With rev-vdW-DF2, we obtain for the band of the bend of OH bonded to Hf and Si (the higher in wavenumber of 2 such; one mode per cell) at the reacting site after the step O-Hf(C5H5)(OH)2* + H2O → O-Hf(OH)3* + CpH (earlier: HfCp(NMe2)3 binds at O-H and loses NMe2 as HNMe2, then H2O replaces the grafted group's NMe2 with OH, releasing HNMe2 (twice)) on α-cristobalite SiO2(101) with 4.9 single silanols per nm² (1.6 nm² cell) (remark: such values missed their lab check in r2SCAN+rVV10; the product may have lower forms) a harmonic wavenumber of 1086 cm-1.
With ωB97X-D3(BJ), we obtain for the gas-phase oxidative addition RhCp(CO) + SiHCl3 → RhH(SiCl3)Cp(CO) a Si-H distance (broken bond, in the product) of 2.37 Å, a Si-H Mayer bond order (broken bond, in the product) of 0.11, a Rh-Si distance (new bond in the product) of 2.26 Å, a Rh-Si Mayer bond order (new bond in the product) of 0.95, a Rh-H distance (new bond in the product) of 1.56 Å and a Rh-H Mayer bond order (new bond in the product) of 0.80.
With LAK on r²SCAN geometries, we obtain for a Ga atom (bonded to 4 O; 3.95 Å from the defect) at an O vacancy (charge +2; the missing O was bonded to 2 In and 2 Ga; nearest metals Ga at 1.7 Å, Ga at 2.2 Å, In at 2.5 Å, In at 2.9 Å and Ga at 3.1 Å) in amorphous In-Ga oxide (In:Ga = 1:5) (remark: such values missed their lab check; a learned potential made the glass; includes a lasting rearrangement of the glass) a quadrupole coupling C_Q of ⁷¹Ga of 25.1 MHz.
With TASK, we obtain for interstitial In near the a-HfO2/a-InGaZn4O7 interface (2.7 Å into the amorphous HfO2 from interface 1, bonded to 5 O at charge +3, bonded to 2 Hf + 3 O at charge +1) (remark: one site in one model; shallow levels aren't counted) a stable charge across the gap of amorphous InGaZn4O7 of 3 e.
Calculations on the gas-phase dissociative ionization e⁻ + GeCl(NMe2)2 → GeCl(NMe2) + NMe2⁺ (rearranged) + 2 e⁻ with ωB97M-V//ωB97X-D3(BJ) (remark: not checked against measurements) yield a thermochemical threshold energy at 0 K of 6.61 eV.
With harmonic transition-state theory on optB88-vdW//rev-vdW-DF2, we obtain for the reaction (CH3)3CNH2* → CH3C(CH2)(CH3)NH2* + H* on Ru(0001) precovered with 1.9 (MeCp) per nm² (1.59 nm² cell) (remark: the same calculation in rev-vdW-DF2 missed its lab check on clean surfaces' barriers; any barrier to entering the layer is left out; may be too fast, as any rise to the separated fragments isn't counted) a log10 of the reaction probability per collision from the gas (300 °C, if the layer doesn't block it) of -0.5.
Calculations on brittle cleavage on a (100) plane containing an interstitial hydrogen layer in cubic copper (Cu) [Fm-3m] (hydrogen sheet concentration 3.92/nm², equivalent to 1 in every 4 primitive planar cells, neutral supercell, split at an interlayer distance of 1.79 Å) with DFT-r2SCAN yield a rigid separation energy (at a rigid opening of 0.25 Å) of 0.238 J/m², a rigid separation energy (at a rigid opening of 0.45 Å) of 0.621 J/m², a rigid separation energy (at a rigid opening of 0.55 Å) of 0.833 J/m², a rigid separation energy (at a rigid opening of 0.65 Å) of 1.045 J/m², a rigid separation energy (at a rigid opening of 0.9 Å) of 1.540 J/m² and a rigid separation energy (at a rigid opening of 1.4 Å) of 2.280 J/m².
With PBEsol on HSE06 geometries, we obtain for C on O's site next to Ge on Ga's site in beta-Ga2O3 [C2/m] (charge 0, spin 1/2, on the Ga site with 4 O at a mean 1.84 Å and the O site with 3 Ga at a mean 1.87 Å, about C1 symmetry, nucleus: O with 1 Ge at 1.79 Å and 2 Ga at 1.98 to 2.03 Å, 2.97 Å from the atom with the most spin) an isotropic ¹⁷O hyperfine coupling a of -7.22 MHz, an axial ¹⁷O hyperfine coupling b (A∥ = a + 2b) of -3.49 MHz and a net spin on the atom (in its Voronoi cell) of 0.020 electrons.